Computed values

Formula & Symmetry & Functional & Remark & Maximum zone-center phonon frequency (no LO-TO splitting) [1/cm] \\
\hline
orthorhombic LuMoN3 & Cmcm & r2SCAN meta-GGA & without LO-TO splitting & 936 \\